Calculated properties

formula  experimental value  method  remark  result
ZnO/Mg0.0625Zn0.9375O on ZnO(0001)  -  HSE06 with spin–orbit coupling  this method failed a lab check: barrier for holes  band offset VBM(first layer) − VBM(second layer) 0.0384 eV
junction between InxGa1−xAs (x = 0.5) and ZnxCd1−xSe (x = 0.5), pseudomorphic on InP(110)  -  HSE06 with spin–orbit coupling  -  band offset VBM(first layer) − VBM(second layer) 0.922 eV; computed E_g(first layer) 0.644 eV; computed E_g(second layer) 1.75 eV
junction between AlxGa1−xN (x = 0.5625) and In0.25Al0.1875Ga0.5625N, pseudomorphic on GaN(10−10)  -  HSE06 with spin–orbit coupling  this method failed a lab check: barrier for holes  band offset VBM(first layer) − VBM(second layer) -0.325 eV
junction between BaxPb1−xTiO3 (x = 0.5) and potassium tantalate, pseudomorphic on LaScO3(001)  -  a dielectric-dependent hybrid with spin–orbit coupling  -  band offset VBM(first layer) − VBM(second layer) 0.539 eV; computed E_g(first layer) 2.81 eV; computed E_g(second layer) 3.65 eV
Al0.5Ga0.5As0.4375Sb0.5625/AlAs0.75Sb0.25 on InP(001)  -  HSE06 with spin–orbit coupling  -  band offset VBM(first layer) − VBM(second layer) 0.454 eV; computed E_g(second layer) 1.50 eV
junction between β-AlGaO3 and β-Al0.25In0.25Ga1.5O3, pseudomorphic on β-Ga2O3(010)  -  a dielectric-dependent hybrid with spin–orbit coupling  this method failed a lab check: barrier for holes  band offset VBM(first layer) − VBM(second layer) 0.00311 eV
junction between aluminum arsenide and zinc selenide, pseudomorphic on GaAs0.5P0.5(110)  the interface of ZnSe with AlAs: valence band offset 0.4 eV (AlAs's edge is the higher)  HSE06 with spin–orbit coupling  -  band offset VBM(first layer) − VBM(second layer) 0.544 eV; computed E_g(first layer) 1.70 eV; computed E_g(second layer) 2.33 eV
junction between Si1−xGex (x = 0.875) and GaP1−xSbx (x = 0.375), pseudomorphic on Ge(110)  -  HSE06 with spin–orbit coupling  -  band offset VBM(first layer) − VBM(second layer) 0.237 eV; computed E_g(first layer) 0.767 eV